First-principles data

When PbVO$_4$ (Cmmm) (on the lattice of VSnO4) is calculated with GGA-PBEsol, the average nearest-neighbor distance is 1.903 Å and the average distance from the Pb site to its 6 nearest neighbors is 2.111 Å.
When InGaSe3 (P63/mmc) (on the lattice of InGaS3) is calculated with r²SCAN, the average nearest-neighbor distance is 2.451 Å and the average first-shell bond length around the Se site is 2.538 Å.
We ran PBE+D3(BJ) on MoWS$_3$Se (Cm) (-3% biaxial strain in the (100) plane, other dimensions held) and found that its average nearest-neighbor distance is 2.405 Å, its minimum first-shell distance around W is 2.377 Å and its largest W–ligand distance in the first coordination shell is 2.513 Å.
When Y3InN4 (R-3m) (+2.4% biaxial strain in the (0001) plane, other dimensions held) is calculated with GGA-PBE, the average nearest-neighbor distance is 2.458 Å, the minimum first-shell distance around Y is 2.438 Å and the largest Y–ligand distance in the first coordination shell is 2.493 Å.
We ran rVV10 on Pb$_2$SeCTe$_5$ (P3m1) (on the lattice of Ge2SeCTe5) and found that its average nearest-neighbor distance is 2.867 Å and its average first-shell bond length around the Pb site is 3.124 Å.
We ran GGA-PBEsol on AuLi$_2$Ge (F$\bar{4}$3m) (on the lattice of Li2AuSn) and found that its average nearest-neighbor distance is 2.793 Å and its average distance from the Ge site to its 8 nearest neighbors is 2.793 Å.
We ran GGA-PBE on Hf$_3$PbSr$_2$O$_9$ (P4/mmm) (+3.6% shear strain between [100] and [001]) and found that its average nearest-neighbor distance is 2.230 Å, its minimum first-shell distance around Hf is 2.065 Å and its largest Hf–ligand distance in the first coordination shell is 2.083 Å.
We ran GGA-PBEsol on K3ScF6 (Fm-3m) (on the lattice of K3GaF6) and found that its average nearest-neighbor distance is 2.246 Å and its average distance from the Sc site to its 6 nearest neighbors is 1.983 Å.
When ZrPtGe2 (Pmn21) (+1.5% shear strain between [010] and [100]) is calculated with GGA-PBE, the average nearest-neighbor distance is 2.599 Å, the minimum first-shell distance around Ge is 2.542 Å and the largest Ge–ligand distance in the first coordination shell is 3.274 Å.
We ran GGA-PBE on In$_2$Sc$_5$N$_7$ (I4/mmm) (+1.5% uniaxial strain along [001], other dimensions held) and found that its average nearest-neighbor distance is 2.267 Å, its minimum first-shell distance around In is 2.283 Å and its largest In–ligand distance in the first coordination shell is 2.417 Å.
We ran GGA-PBE on an atomically thin sheet of BiSb$_3$Se$_2$Te$_4$ (+1% biaxial strain in its plane) and found that its average nearest-neighbor distance is 3.008 Å, its thickness between the outermost atoms is 7.098 Å, its minimum first-shell distance around Se is 3.025 Å and its largest Se–ligand distance in the first coordination shell is 3.130 Å.
We ran rev-vdW-DF2 on SnGeO$_2$ (P4/nmm) (+3% uniaxial strain along [110], other dimensions held) and found that its average nearest-neighbor distance is 2.181 Å, its minimum first-shell distance around Sn is 2.234 Å and its largest Sn–ligand distance in the first coordination shell is 2.234 Å.
When W$_4$SeTe$_7$ (Pm) (+3% biaxial strain in the (001) plane, other dimensions held) is calculated with PBE+D3(BJ), the average nearest-neighbor distance is 2.740 Å, the minimum first-shell distance around Se is 2.662 Å and the largest Se–ligand distance in the first coordination shell is 2.757 Å.
We ran GGA-PBEsol on MoHfN$_2$ (P$\bar{6}$m2) (+1.6% biaxial strain in the (10-10) plane, other dimensions held) and found that its average nearest-neighbor distance is 2.202 Å, its minimum first-shell distance around Mo is 2.164 Å and its largest Mo–ligand distance in the first coordination shell is 2.177 Å.
When Zn$_3$PBi (Pmm2) (+2.4% biaxial strain in the (001) plane, other dimensions held) is calculated with GGA-PBEsol, the average nearest-neighbor distance is 2.550 Å, the minimum first-shell distance around P is 2.453 Å and the largest P–ligand distance in the first coordination shell is 2.520 Å.
When CdSnSi$_2$O$_6$ (C2/c) (on the lattice of SnZnSi2O6) is calculated with r²SCAN, the average nearest-neighbor distance is 1.743 Å and the average distance from the Cd site to its 4 nearest neighbors is 2.257 Å.
We ran PBE+D3(BJ) on TaScCl$_8$ (P2) (+2.25% shear strain between [010] and [100]) and found that its average nearest-neighbor distance is 2.341 Å, its minimum first-shell distance around Ta is 2.258 Å and its largest Ta–ligand distance in the first coordination shell is 2.501 Å.
We ran GGA-PBEsol on AlSc$_7$N$_8$ (C2/m) (+2.4% uniaxial strain along [100], other dimensions held) and found that its average nearest-neighbor distance is 2.198 Å, its minimum first-shell distance around Sc is 2.197 Å and its largest Sc–ligand distance in the first coordination shell is 2.320 Å.
When HfZrTi2O8 (P2) (+1.5% uniaxial strain along [010], other dimensions held) is calculated with r²SCAN, the average nearest-neighbor distance is 1.920 Å, the minimum first-shell distance around Zr is 2.051 Å and the largest Zr–ligand distance in the first coordination shell is 2.173 Å.
When Mg$_2$GeSiN$_4$ (Pc) (+2% uniaxial strain along [100], other dimensions held) is calculated with DFT-LDA, the average nearest-neighbor distance is 1.857 Å, the minimum first-shell distance around Si is 1.749 Å and the largest Si–ligand distance in the first coordination shell is 1.770 Å.
When MoHfO$_5$ (Pmn2$_1$) (+2.4% uniaxial strain along [010], other dimensions held) is calculated with GGA-PBE, the average nearest-neighbor distance is 1.898 Å, the minimum first-shell distance around Mo is 1.717 Å and the largest Mo–ligand distance in the first coordination shell is 1.778 Å.
We ran GGA-PBEsol on an atomically thin sheet of GeWTe$_3$ (on the lattice of GeCrTe3) and found that its average nearest-neighbor distance is 2.567 Å, its thickness between the outermost atoms is 3.519 Å and its average distance from the W site to its 6 nearest neighbors is 2.784 Å.
We ran GGA-PBE on Nb2AsP (Imm2) (+1% biaxial strain in the (001) plane, other dimensions held) and found that its average nearest-neighbor distance is 2.582 Å, its minimum first-shell distance around As is 2.632 Å and its largest As–ligand distance in the first coordination shell is 2.645 Å.
When Ni$_2$Pd$_3$VSiGe$_2$ (Pm) (+2.4% biaxial strain in the (001) plane, other dimensions held) is calculated with GGA-PBEsol, the average nearest-neighbor distance is 2.425 Å, the minimum first-shell distance around Pd is 2.517 Å and the largest Pd–ligand distance in the first coordination shell is 3.172 Å.
When NbTa$_2$Si$_6$ (C222) (+2.25% shear strain between [100] and [001]) is calculated with GGA-PBE, the average nearest-neighbor distance is 2.581 Å, the minimum first-shell distance around Nb is 2.602 Å and the largest Nb–ligand distance in the first coordination shell is 2.844 Å.
We ran GGA-PBEsol on Mg$_3$Hg$_2$S$_4$Se (R3m) (+2% biaxial strain in the (0001) plane, other dimensions held) and found that its average nearest-neighbor distance is 2.524 Å, its minimum first-shell distance around Hg is 2.564 Å and its largest Hg–ligand distance in the first coordination shell is 2.631 Å.
We ran GGA-PBEsol on Ge3Si3N8 (Pm) (+2.25% biaxial strain in the (001) plane, other dimensions held) and found that its average nearest-neighbor distance is 1.785 Å, its minimum first-shell distance around Ge is 1.834 Å and its largest Ge–ligand distance in the first coordination shell is 1.886 Å.
We ran GGA-PBEsol on Cu3Sn (Fm-3m) (on the lattice of Ge3Sn) and found that its average nearest-neighbor distance is 2.974 Å and its average distance from the Cu site to its 8 nearest neighbors is 2.974 Å.
When CsNC (Amm2) (on the lattice of CsNO) is calculated with r²SCAN, the average nearest-neighbor distance is 1.840 Å and the average first-shell bond length around the C site is 1.168 Å.
When InCu$_2$ScO$_4$ (P$\bar{3}$m1) (+3% biaxial strain in the (0001) plane, other dimensions held) is calculated with r²SCAN, the average nearest-neighbor distance is 1.934 Å, the minimum first-shell distance around Cu is 1.840 Å and the largest Cu–ligand distance in the first coordination shell is 1.858 Å.
When GeSi$_2$N$_4$ (Cc) (-3% uniaxial strain along [001], other dimensions held) is calculated with GGA-PBEsol, the average nearest-neighbor distance is 1.736 Å, the minimum first-shell distance around N is 1.710 Å and the largest N–ligand distance in the first coordination shell is 1.839 Å.
When Hg$_2$Cd$_3$S$_2$Te$_3$ (Cm) (+3% biaxial strain in the (001) plane, other dimensions held) is calculated with DFT-LDA, the average nearest-neighbor distance is 2.656 Å, the minimum first-shell distance around Hg is 2.579 Å and the largest Hg–ligand distance in the first coordination shell is 2.836 Å.